DFT results

Crystal  Symmetry  Method  Result
orthorhombic CrGdO3  -  r2SCAN+U  electron effective mass along [010] 1.3 m₀; electron effective mass along the c axis 1.3 m₀; a-axis electron effective mass 1.3 m₀
monoclinic AgFrGeO3  C2/m, #12  r2SCAN  conduction-band effective mass at 11° from the normal to the (001) plane 0.42 m₀; electron effective mass along [010] 0.58 m₀; conduction-band effective mass at 11° from the a axis 0.74 m₀
inverse spinel Fe2NiO4  Imma, #74  r2SCAN+U  a-axis electron effective mass 1.1 m₀; electron effective mass along [010] 3.9 m₀; electron effective mass along the c axis 38 m₀
orthorhombic Y2CaF8  Fmm2, #42  r2SCAN  electron effective mass along the c axis 0.62 m₀; a-axis electron effective mass 0.63 m₀; electron effective mass along [010] 0.69 m₀